Calculated properties

We ran RPBE on rescaled PBEsol geometries on a foreign Mo atom on the (0001) crystal face of ruthenium (P63/mmc, #194) (unreconstructed vicinal (01-19), alternating A/B steps, avg. terrace width 10.5 Å, Mo site: step-attached adatom at close-packed A step (square microfacet), step coverage: 1 Mo/8.1 Å) and found that its Mo magnetic moment is 0.0 μ_B.

We ran RPBE on rescaled PBEsol geometries on a foreign Mo atom on the (111) crystal face of copper (Fm-3m, #225) (unreconstructed stepped (332) surface, 11.7 Å wide terraces, close-packed B steps with triangular microfacets, decorated with one Mo adatom every 7.6 Å along the edge) (remark: relaxed with another moment than this method's) and found that its Mo magnetic moment is 3.1 μ_B.